Simulation summary

chalcopyrite ZnSiP2, Mg on the Si site (MgSi), 1 in 10 / r²SCAN / substitution energy E_sub 1.8 eV
In2MnZr2S6 (C2/m), Cd substituting for In, 1 in 6 / MACE-MPA-0 (machine-learned potential) (remark: not the ground state) / substitution energy E_sub 0.4 eV
CaAl2O4 (P2_1/m, #11), Pb on the Al site (PbAl) (site 1 of 2), 1 in 8 / PBEsol / substitution energy E_sub 7.8 eV
MgRh2Al (P4/mmm, #123), Cd on the Mg site (CdMg), 1 in 8 / r²SCAN / substitution energy E_sub 0.8 eV
Ti3Se (P1), S substituting for Se, 1 in 8 / r2SCAN+D3(BJ)-ATM / substitution energy E_sub -0.9 eV
CaLaCuSSe2 (Cmcm), Bi substituting for Ca, 1 in 6 / vdW-DF2 (remark: doubtful: it includes the strain energy of another functional's geometry) / substitution energy E_sub 4.8 eV
SrCaBi6 (P4/mmm, #123), In on the Bi site (InBi) (next to 8 Bi and 4 Sr), 1 in 24 / PBEsol (remark: doubtful) / substitution energy E_sub 0.1 eV
IrCo2Ga (F-43m, #216), Zn on the Co site (ZnCo) (next to 4 Co and 4 Ir), 1 in 16 / PET-OMat-S (machine-learned potential) / substitution energy E_sub -0.6 eV
Ba2Cu3O5 (C2/m, #12), Cr on the Cu site (CrCu) (4-fold site), 1 in 15 / r2SCAN+rVV10 (remark: doubtful: it includes the strain energy of another functional's geometry) / substitution energy E_sub -2.6 eV
gamma-TiAl, Sb on the Ti site (SbTi), 1 in 16 / r²SCAN / substitution energy E_sub 1.1 eV
Zn4S3Se (Cm, #8), Br on the S site (BrS) (site 1 of 6), 1 in 12 / MACE-MPA-0 (machine-learned potential) / substitution energy E_sub 0.4 eV
CaSeO3 (P2_1/c, #14), P on the O site (PO) (site 2 of 3), 1 in 24 / r2SCAN+rVV10 / substitution energy E_sub 5.7 eV
CaMg4Rh (Pmma), Ag substituting for Mg (6-fold site), 1 in 16 / PET-OMat-S (machine-learned potential) / substitution energy E_sub 0.1 eV
TaNbAsP (Cc, #9), Ge on the As site (GeAs) (site 1 of 2), 1 in 8 / HSE06 / substitution energy E_sub 1.1 eV
Ga6Al2NP7 (R3m, #160), Te on the P site (TeP) (site 3 of 7), 1 in 21 / HSE06 / substitution energy E_sub 1.3 eV
Ga3AlAs2Sb2 (P1, #1), Sn on the Ga site (SnGa) (site 2 of 3), 1 in 12 / PBEsol / substitution energy E_sub 0.9 eV
Y4SiPTe2 (P2/m, #10), In on the Si site (InSi), 1 in 4 / PBEsol / substitution energy E_sub 1.5 eV
Mg2Rh5GaB2 (P4/mbm, #127), In on the Ga site (InGa), 1 in 4 / PBEsol / substitution energy E_sub 1.1 eV
MgNi4P2 (P4_2/mnm, #136), Cd on the Mg site (CdMg), 1 in 4 / r²SCAN / substitution energy E_sub 1.7 eV
La3CuSiSe7 (P6_3, #173), Bi on the Se site (BiSe) (site 2 of 3), 1 in 14 / rSCAN (remark: doubtful: it includes the strain energy of another functional's geometry) / substitution energy E_sub 3.5 eV
NaCl-type MnN, W on the Mn site (WMn), 1 in 16 / r²SCAN (remark: not the ground state) / substitution energy E_sub 0.8 eV
Mn5Si3-type Nb5Si3, K on the Nb site (KNb) (8-fold site), 1 in 20 / GAM / substitution energy E_sub 8.5 eV
Ca2Zn3Ga4Si (C222, #21), Al on the Ga site (AlGa) (site 3 of 3), 1 in 12 / PBEsol / substitution energy E_sub 0.3 eV
chalcopyrite CdSnAs2 (I-42d, #122), Te on the Cd site (TeCd), 1 in 8 / PET-OMat-S (machine-learned potential) / substitution energy E_sub 1.7 eV
MgAgZn2 (I4/mmm, #139), Ga on the Zn site (GaZn), 1 in 16 / HSE06 / substitution energy E_sub 0.1 eV
stannite-type Ag2ZnSnS4, Cu on the Ag site (CuAg), 1 in 8 / r²SCAN / substitution energy E_sub -0.3 eV
skutterudite SrPt4Ge12, Ga on the Ge site (GaGe), 1 in 24 / r²SCAN / substitution energy E_sub 0.0 eV
NiAs-type TiSe (P63/mmc), I substituting for Se, 1 in 18 / HSE06 / substitution energy E_sub 2.6 eV
BaAu2AlSn (Cmme, #67), Ge on the Sn site (GeSn), 1 in 6 / r2SCAN+SOC (remark: doubtful: it includes the strain energy of another functional's geometry) / substitution energy E_sub 0.4 eV
YTiNO2 (I212121), As substituting for N, 1 in 8 / PBEsol / substitution energy E_sub 4.5 eV
TiS (P6_3/mmc, #194), Ta on the Ti site (TaTi), 1 in 18 / PBEsol / substitution energy E_sub 1.2 eV
SiGe (Cmc21), Sb substituting for Ge (next to 3 Ge and 1 Si), 1 in 18 / HSE06 (remark: doubtful: it includes the strain energy of another functional's geometry) / substitution energy E_sub 0.9 eV